Calculated properties

Task: estimate the HISS result for hydrogen interstitial in melt-quenched amorphous InGaZnO4 (3 K/ps) (remark: a learned potential made the glass; not checked against measurements; in r2SCAN it would probably ionise first at some sites).
Answer: standard deviation among sites of the lowest barrier to a single H jump between cations, q = -1 0.40 eV

Task: estimate the PBEsol result for the exchange of a solute Al atom with a neighboring Rh vacancy in cubic Rh in Fm-3m (jump vector (0, 0.5, 0.5) in fractional coordinates, jump length 2.69 Å) (remark: not checked against measurements).
Answer: migration barrier 0.73 eV

Task: estimate the B2GP-PLYP-D3(BJ)//ωB97X-D3(BJ) result for gaseous SiHF3 (name: trifluorosilane) (remark: not checked against measurements; the ion is at best metastable).
Answer: vertical detachment energy of the anion 1.79 eV

Q: What does r2SCAN on r2SCAN+rVV10 geometries give for a surface Si atom (bonded to 4 Ni and Si, and to O of the adsorbate; 0.1 Å above the adsorbate-free surface's top heavy atom) beside intact adsorbed O2 on bare NiSi(010), in the setting Pnma, whose b is the shortest axis (coverage 0.89 per nm²) (remark: the thin slab distorts; the surface is metastable, as it has a lower form; at best metastable, as a reacted form is lower)?
A: The ground-state q_Bader(Si) is 1.07 e and the final-state Bader charge of Si, including the core-hole charge is 0.38 e.

Task: estimate the r2SCAN result for interstitial F at the (112)[1-10] symmetric tilt grain boundary in C11b MoSi2 (solute coverage 1.22 atoms/nm²) (remark: not checked against measurements).
Answer: E_seg (best site, relative to the matching site in bulk MoSi2, negative if bound) -3.24 eV

Task: estimate the HSE06 ΔSCF on r2SCAN+rVV10 geometries result for a surface O atom (bonded to Ti, and to Ti of the adsorbate; level with the adsorbate-free surface's top heavy atom; one of 2 alike) beside the adsorbed product of the step O-H* + O-TiCl3* → (O)2TiCl2* + HCl (earlier: TiCl4 binds at O-H and loses Cl as HCl) on hydroxylated anatase TiO2(001) surface (4.7 terminal OH/nm²) (coverage = 0.78/nm2) (remark: its lab check passed, but had no case like this; the real surface's full reconstruction is left out; the product may have lower forms).
Answer: O 1s XPS binding energy referred to the vacuum level of the surface before adsorption and calibrated to a single measured peak 536.10 eV and binding energy offset of the oxygen 1s photoemission peak from the substrate's own peak 0.35 eV

Task: estimate the ωB97X-D3(BJ) result for gaseous TaCl4Br (name: bromotetrachlorotantalum).
Answer: θ_max(Cl–Ta–Cl) 180 °

Q: What does r2SCAN+rVV10 give for a vacant O site at the 180° domain wall lying in the (100) plane of the polar o-phase (Pca2₁) of Hf0.5Zr0.5O2 (wall propagation with each O staying in its own cation tetrahedron, tetragonal mode unflipped, zero polar-layer shift, (001)-layered cations, defect charge +2, 4-fold O site at (0.25, 0.25, 0.25) of the nonpolar prototype cell, areal defect density 1/(51 Å²)) (remark: not checked against measurements; depends on the cell's width)?
A: The domain-wall motion barrier without the defect, for the same wall area is 0.281 eV.

Q: What does rev-vdW-DF2 on r2SCAN+rVV10 geometries give for the reaction Hf-O + NH3 → Hf-NH2 + H-O of one molecule with one Hf-O bond in amorphous HfO2 (at one 2.2 Å bond picked as typical, with the attacked Hf bonded to 6 O, and the leaving O to 4 Hf at angles of 99°, 102° and 105° to the bond) (remark: barely checked against measurements; a learned potential made the glass; other bonds change too; probably about 0.2 eV too low, to judge by coupled cluster on molecules; the search is unsure in glasses with a metal; includes the molecule's move from another atom, where it may react more easily; the attacked bond doesn't fully break)?
A: The activation energy relative to the molecule's lowest-energy state next to the bond is 2.89 eV.

Task: estimate the LC-ωPBE-D3(BJ)/SMD//B3LYP-D4 with no outer waters result for the aqueous conversion of [Mn(H3SiO4)(H2O)5]⁺ (octahedral, sextet, ligand bound by 1 O, protonated at O ×3) to [Mn(H3SiO4)(H2O)4]⁺ (trigonal bipyramidal, sextet, ligand bound by 1 O, protonated at O ×3) (balanced by liquid water; ligand, in any protonation state: silicate) (remark: not checked against measurements).
Answer: ΔG⦵ at 25 °C -0.1 kJ mol⁻¹

Task: estimate the r2SCAN+rVV10 result for tetrakis(dimethylamido)hafnium adsorbed on a full inhibitor layer of acetic acid (bound by AcOH → C2H3O2* + ½ H2; 6.8 per nm²), less one molecule per cell, on clean Co(0001) surface (1.47 nm² surface unit cell) (remark: the inhibitors move aside, over an unknown barrier).
Answer: interatomic distance of the closest molecule–inhibitor hydrogen–hydrogen pair 2.22 angstrom, Δz of the precursor's Hf from the undisturbed layer's top heavy atom, positive above it 3.9 angstrom and net QTAIM (Bader) charge of the adsorbed species 0.01 e

Task: estimate the r2SCAN+rVV10 result for the reaction Mo(PhEt)2 → C16H19Mo* + H* (by C-H scission, with the H going to the surface's N; Mo(PhEt)2 = bis(ethylbenzene)molybdenum) on clean (100)-oriented TiN surface (1.16 nm² surface unit cell) (remark: crowded by its periodic images).
Answer: Bader charge of the reacting Ti atom at the transition state 1.87 e, Bader charge of the reacting N atom at the transition state -1.74 e, Bader charge of the reacting C atom at the transition state -0.43 e and Bader charge of the reacting H atom at the transition state 0.35 e

Task: estimate the r2SCAN+rVV10 result for MoCl5 adsorbed on a full inhibitor layer of 1,2,4-triazole (bound by triazole → C2H3N3*; 2.7 per nm²), less one molecule per cell, on clean W(110) surface (1.48 nm² surface unit cell).
Answer: shortest molybdenum–tungsten distance, from the molecule to the surface 2.65 angstrom, shortest chlorine–tungsten distance, from the molecule to the surface 2.44 angstrom, Δz of the precursor's Mo from the undisturbed layer's top heavy atom, positive above it 0.0 angstrom and net QTAIM (Bader) charge of the adsorbed species -1.73 e

Q: What does ωB97M-V//ωB97X-D3(BJ) give for the gas-phase dissociation Ru(C6H6)2⁻ (rearranged) → Ru(C6H6)⁻ + C6H6 (remark: not checked against measurements; the ion is at best metastable; a dipole-bound anion wouldn't show in this basis)?
A: The energy change on dissociation at 0 K is 1.37 eV.

Task: estimate the r2SCAN+rVV10 result for the band of the symmetric C-H stretch of CH2 bonded to C and N (mixed with the symmetric C-H stretch of CH3 bonded to N; 2 modes per cell) at the reacting site before the step O-H* + O-Hf(NEtMe)3* → (O)2Hf(NEtMe)2* + HNEtMe (earlier: Hf(NEtMe)4 binds at O-H and loses NEtMe as HNEtMe) on a-SiO2 surface at a coverage of 4.1 OH/nm² (1.5 nm² supercell) (remark: one small patch, and a learned potential made the glass).
Answer: mean bond length ⟨r⟩ of the stretching bonds 1.103 angstrom, bond-parallel Cartesian force constant k_∥ between the two bonded atoms 27.1 eV/Å² and proportion of the band due to the named motion 78 %

Q: What does rev-vdW-DF2//r2SCAN+rVV10 give for the etch step *AlF2 + *F → AlF3(g) (the Al is an adatom, and takes F from the terrace) on NiAl(110) with 1.1 F per nm² on its terrace (0.92 nm² cell) (remark: not checked against measurements; another form of the site takes a further ligand with no barrier)?
A: The activation barrier is 0.02 eV, the reverse barrier from the adsorbed products is 0.22 eV and the overall barrier including desorption (largest rise from any state to a later one) is 1.31 eV.